Computed values

CoPd2 (I4/mcm) / GGA-PBE / crystallographic density Dx 10.43 g/cc / E_hull (compound itself excluded from the hull) 93 meV/atom / energy of cohesion 4.06 eV per atom / N(EF) 1.29 per eV per atom
TiPtSb (F-43m) / r2SCAN meta-GGA / enthalpy of formation -0.7 eV per atom
ScRu2Sb (Fm-3m) / r²SCAN+rVV10 / net magnetization 0.0 μB per atom
TlLaS4 (P4/nbm) / r2SCAN meta-GGA / enthalpy of formation -1.2 eV per atom
BaPt(CN)4 (P4/mmm) / HSE06 hybrid DFT / calculated direct gap Eg^dir 3.63 eV
GaGe2 (I41/amd) / r2SCAN meta-GGA / net magnetization 0.0 μB per atom
Cr2V2O7 (P-1) / r²SCAN+U / maximum local moment m_max 2.41 μB / spontaneous magnetization 0.85 T / E(lowest non-FM order) − E(FM) 5 meV per magnetic atom
Na3W4O13 (I4/mmm) / r2SCAN meta-GGA / crystallographic density Dx 6.93 g/cc / energy of cohesion 5.90 eV per atom / N(EF) 0.058 per eV per atom
Ni6Be3Si2 (R-3m), compare: mixture / RPBE / V_RPBE 10.18 Å³ per atom / ΔEf (RPBE) -0.457 eV per atom
Tl2HgGeS4 (I-42m) / DD-RSH-CAM with spin-orbit coupling / calculated minimum direct energy gap less the fundamental gap with the dielectric-dependent range-separated hybrid DD-RSH-CAM 0.00 eV
silver hexathiohypodiphosphate (P-31m) / HSE06 hybrid DFT / calculated direct gap Eg^dir 2.17 eV
palladium diarsenide (Pa-3) / GGA-PBE / net magnetization 0.0 μB per atom
LaAuO2 (R-3m) / HSE06 hybrid DFT / calculated direct gap Eg^dir 3.84 eV / crystallographic density Dx 7.90 g/cc / E_hull (compound itself excluded from the hull) 25 meV/atom
HfIBr2 (Amm2) / HSEsol / mean atomic volume 36 Å³ per atom
CsSnI3 (Cmcm) / r²SCAN+rVV10 / net magnetization 0.0 μB per atom
TlAgI2 (I4/mcm) / HSE06+D3 / calculated Eg 1.9 eV
ordered Na0.5Li0.5PO3 (C222) / HSE06 hybrid DFT / calculated direct gap Eg^dir 7.14 eV / crystallographic density Dx 2.28 g/cc
RuSeS (P213) / GGA-PBE / mean atomic volume 16 Å³ per atom
SrCdMn2O6 (Pmn21) / r²SCAN+U / crystallographic density Dx 6.33 g/cc / E_hull (compound itself excluded from the hull) 88 meV/atom
SrZnSbH (P63mc) / HSE06 hybrid DFT / net magnetization 0.0 μB per atom
antiperovskite Ba3SnO (Pm-3m) / r2SCAN meta-GGA / modulus of rigidity 28 GPa / tensile modulus 68 GPa
HB3O5 (P21) / GGA-PBE / enthalpy of formation -2.1 eV per atom
YRe2Os2B4 (P-4) / GGA-PBE / crystallographic density Dx 12.73 g/cc / E_hull (compound itself excluded from the hull) 67 meV/atom / energy of cohesion 7.22 eV per atom / N(EF) 0.48 per eV per atom
NaYBe4N4 (I4/mcm) / HSE06 hybrid DFT / calculated direct gap Eg^dir 3.61 eV